Calculated properties

formula  system  functional  remark  result
Si(100)-2×1 with both atoms of every dimer capped by a single H  reaction Si-H* + AlEt3 → Si-AlEt2* + C2H6 (ligand exchange on a hydrogen-ended surface), 1.18 nm² supercell  r2SCAN+rVV10  not checked against measurements  ΔE_ads before reaction (negative if bound) -0.68 eV; reaction energy from separated reactants to separated products -0.91 eV; energy of reaction from isolated reactants to adsorbed products, before any product desorbs -1.18 eV; desorption energy of the gaseous product 0.27 eV
polar o-HfO₂ with 3.12% of the cations replaced by Ba and 1.56% of the O sites left vacant as compensation  biaxially strained (-1%) (111) film, one Hf₃₁BaO₆₃ special quasi-random supercell, monodomain state, direction 1 the long axis and direction 3 the polar axis, with P measured from fluorite  DFT (LDA)  not checked against measurements  clamped-film piezoelectric coefficient d33,f along the film normal -2.40 pm/V
F/RuAl(110) with 16.0 F atoms nm⁻² adsorbed on the originally clean surface  1.00 nm² supercell  rev-vdW-DF2//r2SCAN+rVV10  a rebuilt layer, which a real surface needn't reach; r2SCAN+rVV10 missed its lab check on level shifts; r2SCAN+rVV10's magnetism here may be an artefact  work function Φ 6.18 eV; work function change upon surface modification 1.26 eV
α-quartz SiO₂(0001) with a geminal silanol density of 9.7 × 10^14 OH/cm²  etch step (*O)2Si(OH)2 + HCl(g) → (*O)SiCl(OH)2 + *OH (HCl breaking the Si-O back bond), 1.44 nm² supercell  r2SCAN+rVV10  -  r(Si-Cl) at the TS, bond formed 2.22 Å; r(O-H) at the TS, bond formed 0.98 Å; Cl-H separation at the saddle point (bond broken in the reaction) 2.63 Å; Si-O separation at the saddle point (bond broken in the reaction) 2.03 Å; lower-bound estimate of the imaginary harmonic frequency at the transition state 51 cm^-1